At the hybrid DFT (HSE06) level, the (010) surface of Cd2Zn3Se2Te3 in Cm (8.6 Å film) shows an EA of 3.54 eV. At the DFT-PBEsol level, the (100) surface of Rb2TiCl4Br2 in I4/mmm (7.1 Å film) shows an EA of 4.77 eV. According to hybrid DFT (HSE06), a (100)-oriented slab of Tl2HSBr (about 12 Å thick (on the ordered crystal's own axes), with K for the outermost Tl) has an EA of 2.34 eV. According to DFT (r2SCAN), the (11-20) surface of YTlGeBr6 in P312 (10.8 Å film) has an EA of 3.13 eV. At the HISS level, the (110) surface of B4CO4 in I-4 (16.1 Å film) shows an EA of 1.97 eV. According to DFT (LDA), a sheet of PtSSe in R-3m (4 layers) has an EA of 5.39 eV. At the TASK level, the (100) surface of InGa2AsSb2 in Imm2 (8.6 Å film) shows an EA of 3.38 eV. According to optPBE-vdW, the (11-20) surface of RbZnP in P63/mmc (8.1 Å film) has an EA of 2.49 eV. At the hybrid DFT (HSE06) level, the (010) surface of Mg3S2Se in Cc (18.3 Å film) shows an EA of 2.97 eV. According to DFT (LDA), a sheet of Al2Se3 in P3m1 (1 layer) (remark: doubtful) has an EA of 5.34 eV. According to DFT (r2SCAN), the (110) surface of Rb2SiF6 in Fm-3m (11.9 Å film) has an EA of 0.81 eV. According to DFT-PBEsol, the (110) surface of Sr2Mn2SnO8 in C2/m (10.4 Å film) has an EA of 3.40 eV.